Simulation summary

| crystal | symmetry | functional | remark | enthalpy of mixing ΔH_mix from the I-42d end members AgAlS2 and AuAlS2 [meV atom⁻¹] |
|---|---|---|---|---|
| AgAuAl2S4 | #82 | PET-MAD-S 1.6 (machine-learned potential) | doubtful: the cell and its end members may not have kept one structure | -0.493 |